reaction Ru(PhEt)(chd)* → Ru(cyclo[CH2CHCHCHCHCH])(PhEt)* + H* on Ru(0001) precovered with 7.5 O per nm², 1.59 nm² cell, PhEt: ethylbenzene, chd: 1,3-cyclohexadiene
functional: RPBE//rev-vdW-DF2
remark: the reactant is unbound in this method, so this means little; the top lies below the separated reactants or products
activation barrier from the adsorbed reactant: -0.24 eV

the reaction SiH2N(CH3)2* → SiHN(CH3)2* + H* on Mo(321)
functional: RPBE//rev-vdW-DF2
activation barrier from the adsorbed reactant: 0.12 eV